Computed values

* Cl2S2Ta (C2/m): r2SCAN+D4 net moment 0.00 μB per atom
* AlNiO4Sc (P4_122): r2SCAN+U largest atomic moment 1.69 μB, magnetisation 0.00 T, lead of parallel spins over the best other order -2 meV per magnetic atom